DFT results

We ran TM on Mn5Fe [Amm2] and found that its density of states within about 0.2 eV of the Fermi level is 1.251 states/eV per atom. When Ge3Si2C [P3m1] (-3% uniaxial strain along [0001]) is calculated with r2SCAN, the density of states within about 0.4 eV of the Fermi level is 0.099 states/eV per atom, the energy relative to the unstrained cell is 12.82 meV/atom and the uniaxial stress, positive in tension is -7.607 GPa. When trigonal ordered PtS₁.₅Se₀.₂₅Te₀.₂₅ [P3m1] is calculated with LDA (remark: doubtful: it includes the strain energy of another functional's geometry), the energy of formation is -0.46 eV per atom. When wurtzite ZnO ((101̄0) in-plane biaxial strain of +2.4%) is calculated with Tersoff (force field), the energy relative to the unstrained cell is 9.489 meV/atom and the mean in-plane stress, positive in tension is 5.350 GPa.